[r2SCAN meta-GGA] amorphous InGaZnO4 of low density (5.53 g/cm³), O atom (bonded to 1 In and 2 Zn; 3.10 Å from the defect) at an O vacancy (charge +2; the missing O was bonded to 1 In, 2 Ga and 1 Zn; nearest metals In at 2.4 Å, Ga at 2.5 Å, Zn at 2.5 Å, Ga at 2.7 Å and Ga at 3.3 Å) (remark: not checked against measurements; a learned potential made the glass; without the cell's charged background, about 0.2 eV higher per unit of positive charge; with the core hole its sign may differ): O 1s XPS binding energy shift (initial-state approximation) referenced to the mean of all O sites in the defect-free film = -0.25 eV, initial-state ΔBE(O 1s) vs. the same atom without the defect = 0.14 eV